DFT results

- TaN(100) (cubic, clean, distorted), B atom (bonded to 3 F, and to N of the surface) of intact adsorbed BF3, at a coverage of 0.65/nm²: PBEsol ΔSCF on r2SCAN+rVV10 geometries (remark: not checked against measurements; the thin slab distorts; the surface is metastable, as it has a lower form; the slab is probably too thin, so it may be 0.4 eV off) core-level B 1s binding-energy shift (relative to B bonded to 3 F in gaseous BF3, after adding the adsorbate-free surface's work function) -5.05 eV